[PBEsol on r2SCAN geometries] ZrSi2 (Cmcm), Zn on Zr's site (remark: not checked against measurements): defect formation energy of dissolved Zn, chemical potentials fixed by bulk Zn and bulk Zr = 4.22 eV
[RPBE on r2SCAN geometries] NbSi2 (P6222), interstitial In (remark: not checked against measurements; it pushes an atom of Si off its site): E_sol(In) vs. bulk In = 4.84 eV
[optB86b-vdW on r2SCAN geometries] RhAl (Pm3̄m), Sb incorporated on the Al sublattice, Δμ_i ≤ 0 and vacancy E_f ≥ 0 as the only bounds on the rich limits, no limits from other compounds (remark: not checked against measurements): defect formation energy of dissolved Sb, Rh-rich chemical potentials, bulk Sb reference = 1.23 eV, defect formation energy of dissolved Sb, Al-rich chemical potentials, bulk Sb reference = 2.97 eV
[RPBE on r2SCAN geometries] NiSi₂ (Fm3̄m), Re interstitial (remark: not checked against measurements): E_sol(Re) vs. bulk Re = 0.82 eV